Computed values

formula & case & functional & remark & E$_{k}$(slab) after 25.9 fs [eV] & E$_{k}$(slab) after 30.1 fs [eV] & E$_{k}$(slab) after 63.8 fs [eV] & E$_{k}$(slab) after 79.4 fs [eV] & E$_{k}$(slab) after 94.7 fs [eV] & E$_{k}$(slab) after 129.8 fs [eV] \\
\hline
Si(100)-(2×1):Br with one Br per dimer Si atom & one impact of a neutral 50 eV Ar atom, tilted 75° from normal incidence, impact parameter 1.18 Å relative to Br 2.1 Å above the top and 0.66 Å relative to Br 2.1 Å above the top, 0 K, depth referenced to the highest host atom (negative above) & r²SCAN molecular dynamics & one trajectory, not a mean & 0.00 & 0.00 & 0.25 & 1.10 & 3.19 & 1.74 \\